Calculated properties

Q: What does GGA-PBE give for Hg₂Mg₂K [I4/mmm]?
A: The V/N is 29 Å^3/atom.

Task: estimate the r²SCAN result for KLuMgCN₂F₄ [Pnma].
Answer: crystal density 4.03 g cm⁻³, decomposition energy (negative if stable) 77 meV/atom and cohesive energy Ec 5.40 eV atom⁻¹

Q: What does linear response in PBEsol give for Ni₂BaSi [Pmmn]?
A: The electron-phonon coupling constant λ is 0.26.

Q: What does r²SCAN give for NaC₄N₃ [P1̄]?
A: The total magnetic moment per atom is 0.0 Bohr magnetons per atom.

Q: What does r²SCAN give for Sc₂NS [P6₃/mmc]?
A: The electron-phonon resistivity at 300 K is 28 uOhm cm.

Task: estimate the r²SCAN result for ScOF [I4₁md].
Answer: total magnetic moment per atom 0.0 Bohr magnetons per atom

Q: What does r²SCAN give for BP₃N₆ [P6₃/m]?
A: The formation energy from the elements is -0.2 eV atom⁻¹.

Q: What does r2SCAN+rVV10, an upper bound give for LaAs₂ [Cc]?
A: The polar well depth is 59.2 meV/atom and the barrier height ΔE for switching the polarization from +P to −P is 59.2 meV/atom.